First-principles data

adsorbate-free TiN(100), ordered monolayer of the amine C4H11N (R-NH2 → RNH2*, R = butyl), 3.74 molecules per nm², 1 per cell; optB88-vdW on rev-vdW-DF2 geometries (remark: not checked against measurements); ΔE_rxn per molecule (vs uncoated surface + gas, negative if favourable) -1.29 eV
low-cristobalite SiO₂(101) with 4.9 single silanol groups per square nanometre, reaction O-SiMe2(OMe)* + O3 → O-SiMe(OMe)(OOOMe)* (oxidant's insertion; following O-H* + SiMe2(OMe)2 → O-SiMe2(OMe)* + MeOH; the grafted Si is bonded to one O of the surface), 1.63 nm² cell; transition-state theory on rev-vdW-DF2//r2SCAN+rVV10 (remark: not checked against measurements; a lower path may exist; one determinant describes ozone poorly); log10 of the surface reaction rate constant in s⁻¹, starting from the adsorbed state, at 300 °C 3.1; log10 of the surface reaction rate constant in s⁻¹, starting from the adsorbed state, at 400 °C 4.4
a-InGaZnO₄ (cooling rate 3 K/ps), In atom (bonded to 6 O at 2.07 to 2.27 Å), defect-free, quenched sample 6; LAK on r2SCAN geometries (remark: such values missed their lab check, which had only other elements; a learned potential made the glass; the sign means little, as η is near 1); ¹¹⁵In NQCC (C_Q) 94 MHz
H₂O₂-mediated cleavage of the Ge–N bond in aqueous solution (O–O bond preserved, oxidised germanium nitride surface modelled as a GeF₃-NHGe(OH)₃ cluster), 3 further explicit waters, etchant at 1 mol/L, associative path; PBE0-D3(BJ)/SMD//B3LYP-D4 (remark: this method missed its lab check; no saddle was found, so a constrained structure stands in for it); free-energy change at 25 °C on going from the separated reactants to the sixth transition state (cleavage of the Ge-N bond) 4.0 kJ mol⁻¹
one adsorbed Sn atom on an Au(100) substrate; r2SCAN+rVV10 (remark: this method missed its lab check on barriers); hopping diffusion barrier E_hop along the lowest-barrier direction 0.744 eV
H-passivated Si(100)-2×1 surface made up of H–Si–Si–H dimers, band of the C-C stretch of CH3 bonded to C (mixed with the N-C stretch of CH2 bonded to C and N; Si-N stretch of N bonded to two C and Si; the lower in wavenumber of 2 such; one mode per cell) at the reacting site after the step Si-H* + Hf(NEtMe)4 → Si-NEtMe* + HfH(NEtMe)3, 1.2 nm² cell; r2SCAN+rVV10 (remark: not checked against measurements; the product may have lower forms); surface-normal component of the infrared intensity per cell 14 km/mol
In-Ga-Zn oxide (amorphous, 1:2:1 metal atomic ratio), O atom (bonded to 3 In and 1 Ga; 3.10 Å from the defect) at an O vacancy holding one H (charge +1; as H on metal; the missing O was bonded to 1 In and 2 Ga; nearest metals Ga at 1.6 Å, Ga at 2.8 Å, In at 2.8 Å, In at 2.9 Å and Zn at 3.2 Å); r²SCAN (remark: such values missed their lab check; a learned potential made the glass; the sign means little, as η is near 1); ¹⁷O quadrupolar coupling constant C_Q -3.21 MHz; quadrupolar asymmetry parameter η_Q 0.95
bare bixbyite-type Y₂O₃(111), ligand transfer O* + Hhfac → O-H* + hfac*, which hands hfac to a top Y atom (originally bonded to 5 O), 1.94 nm² cell; RPBE//r2SCAN+rVV10 (remark: not checked against measurements); ΔE_rxn (separated reactants → product) -1.92 eV; reaction energy from the separated reactants to the product, in the surface's lowest form found -1.63 eV
monoclinic HfO2 [P21/c], N on O's site next to interstitial Li, charge -1, spin 1/2, on the O site with 4 Hf at a mean 2.20 Å, about C1 symmetry; r2SCAN on HSE06 geometries (remark: this charge is never the stable one); integrated spin density summed over all Hf sites 0.55 electrons; integrated spin density summed over all Li sites 0.15 electrons; integrated spin density summed over all N sites 0.00 electrons; integrated spin density summed over all O sites 0.30 electrons
single-electron reduction of the [WOF₅(OH)]²⁻ anion to [WOF₅(OH)]³⁻ in water; r2SCAN-D4/SMD//B3LYP-D4 with no outer waters and a literature proton hydration energy (remark: the same calculation in ωB97M-V/SMD missed its lab check; the method's mean absolute error on like measurements is 0.26 V); standard reduction potential on the SHE scale -2.32 V
Pca2₁ ZrO₂:C (1.56% anion-site substitution, 1.56% of O sites vacant for charge compensation), stress-free, Zr32CO62 cell, single domain, axis 1 the long one and 3 along the polarization as counted from fluorite; r²SCAN (remark: not checked against measurements); second-order elastic constant C11 341 GPa; second-order elastic constant C22 400 GPa; second-order elastic constant C33 400 GPa; second-order elastic constant C23 134 GPa; second-order elastic constant C13 106 GPa; second-order elastic constant C12 134 GPa
4H-SiC (P63mc) doped with vanadium to 3.0×10²¹ cm⁻³ (6.25% of the silicon sites), periodic array of neutral dopants, site beside 4 C (quasi-cubic), at the undoped r2SCAN lattice, no spin-orbit coupling; r²SCAN (remark: not checked against measurements); computed bandgap shift upon doping, measured between the host-like band edges 0.099 eV
Cr at the Σ5 (310)[001] symmetric tilt grain boundary in bcc Mo, one solute atom per 0.78 nm²; GGA-PBEsol (remark: the same calculation in r2SCAN missed its lab check); energy change on moving the solute from a substitutional site in bulk Mo to the most stable segregation site -0.18 eV
TaF₄(NiPr₂)⁺ → TaF₄ + NiPr₂⁺ (rearranged), gas phase; ωB97M-V//ωB97X-D3(BJ) (remark: not checked against measurements; the ion is at best metastable); energy of dissociation at 0 K -0.05 eV
TiSi₂ [#63], substitutional manganese impurity at the titanium site; r²SCAN; Mn Bader charge 0.53 e; Mn magnetic moment 2.90 μB; relaxation volume -1.9 Å3; minimum Mn-Si distance 2.56 angstrom
aqueous-phase Si–C bond cleavage by H2O in a Si(OH)₃-CH₃ cluster model of low-k organosilicate glass, 1 further explicit water, in pure water, direct path with no adduct; LC-ωPBE-D3(BJ)/SMD//B3LYP-D4 (remark: this method missed its lab check; the change with temperature is unreliable); log10 of the Eyring rate constant per bond (s⁻¹) in pure water at 80 °C -19.1; log10 of the Eyring rate constant per bond (s⁻¹) in pure water at 160 °C -14.5